{"formula": "Mn2AsO2(PO4)", "sg": "Pnma, no. 62", "xc": "r2SCAN+U", "maximum local magnetic moment [μB]": 4.10, "magnetization [T]": 0.00, "energy change from FM to the most stable non-FM ordering [meV per magnetic atom]": -6}